First-principles data

Crystal & Space group & Theory & Density [g/cm³] & Energy above competing phases [meV/atom] & Cohesive energy [eV/atom] & States at Fermi level [per eV per atom] \\
\hline
BaRhZn$_3$ & Imma & r2SCAN+rVV10 & 6.60 & -23 & 2.99 & 0.41 \\